AlZnIrTi (space group F-43m), holes | r2SCAN + spin-orbit coupling (remark: The undoped crystal's own electrons and holes change the coefficient by 10 μV/K or more up to 10¹⁹ per cm³ at 600 K and up to 10²⁰ at 900 K, and the second set's often at heavier doping and lower temperature too. Those values hang on the gap, and on giving electrons and holes the same relaxation time. HSE06 gives these bands a gap of 0.71 eV) | maximum power factor divided by relaxation time at 300 K 24 ×10¹⁰ W/(m K² s) | maximum power factor divided by relaxation time at 600 K 83 ×10¹⁰ W/(m K² s) | maximum power factor divided by relaxation time at 900 K 130 ×10¹⁰ W/(m K² s)
IrLi3H6 (space group Pnma), holes | HSE06 + spin-orbit coupling | maximum power factor divided by relaxation time at 300 K 4.0 ×10¹⁰ W/(m K² s) | maximum power factor divided by relaxation time at 600 K 5.6 ×10¹⁰ W/(m K² s) | maximum power factor divided by relaxation time at 900 K 6.1 ×10¹⁰ W/(m K² s)